First-principles data

Within DFT (r2SCAN), orthorhombic intermetallic CaYAg4 in No. 65 is found to have a modulus of rigidity of 26.3 GPa, a Young's modulus E of 69.9 GPa, a Poisson's ratio of 0.33, a density of 7.24 g/cm^3, a bulk modulus (K) of 68.0 GPa and a Ranganathan–Ostoja-Starzewski anisotropy index of 1.0. Within r2SCAN+U, triclinic NiRhF4 (nickel rhodium fluoride) in No. 2 is found to have a modulus of rigidity of 40.7 GPa, a Young's modulus E of 108 GPa, a Poisson's ratio of 0.33, a density of 5.66 g/cm^3, a bulk modulus (K) of 101 GPa and a Ranganathan–Ostoja-Starzewski anisotropy index of 1.5.